{"compound": "BaNi2TiO6", "space_group": "P-1", "method": "r2SCAN+U", "remark": "the magnetic order is undecided", "site magnetic moment (max.) [μ_B]": 1.66, "magnetisation μ0M [T]": 0.05, "energy by which FM order is favored over the best competing order [meV per magnetic atom]": -47}
{"compound": "BiO₆RhRu", "space_group": "P312", "method": "r2SCAN", "site magnetic moment (max.) [μ_B]": 1.30, "magnetisation μ0M [T]": 0.21, "unsigned degree of spin polarisation at EF [%]": 99, "energy by which FM order is favored over the best competing order [meV per magnetic atom]": 17}